DFT results

α-quartz SiO2 [P3221], Hf on Si's site next to interstitial Na, charge 0, spin 1/2, about C1 symmetry, nucleus: O with 2 Si at 1.62 to 1.63 Å, 3.39 Å from the atom with the most spin by HSE06 (remark: this charge is never the stable one) → smallest-magnitude principal value of the ¹⁷O hyperfine tensor -15.5 MHz, principal component of A(¹⁷O) with the second-largest magnitude -15.6 MHz, ¹⁷O HFC principal value Aii (greatest in magnitude) -20.7 MHz, core-polarisation term of the isotropic ¹⁷O HFCC 0.91 MHz